Computed values

| compound | space group | case | method | remark | result |
|---|---|---|---|---|---|
| monoclinic CaGe3S4 | Pm, monoclinic | - | r2SCAN+rVV10 | doubtful: this method may have relaxed the cell to another structure than the given one | cell volume per atom 20.7 Å3/atom |
| arsenopyrite-type FeAsTe | - | - | PBEsol | - | cell volume per atom 17.4 Å3/atom |
| tetragonal CdCN2 | I-42d, tetragonal | biaxially strained by +0.75% in the (100) plane | PET-OMAD-S+D3(BJ) (machine-learned potential) | without LO-TO splitting | highest Γ-point phonon frequency 2075 1/cm |
| orthorhombic Mo4Nb3Ta | Pmm2, orthorhombic | - | r²SCAN | - | resistivity ρ at 300 K 65.4 micro-ohm cm |
| In2AlGaN2Sb2 | Pm | - | r²SCAN | - | lowest zone-centre optic mode frequency (negative when imaginary) 36.23 1/cm |
| cubic RhNbGe | F-43m, cubic | - | LMBJ | - | reciprocal of the direction-averaged inverse hole effective mass 0.401 m_e |
| orthorhombic InAlNb4Hf4 | Cmmm, orthorhombic | - | mBEEF | doubtful: it includes the strain energy of another functional's geometry | heat of formation -0.15 eV/atom |
| orthorhombic Al4GaN5 | Imm2, orthorhombic | - | HSE06 | - | calculated smallest direct gap 4.432 eV |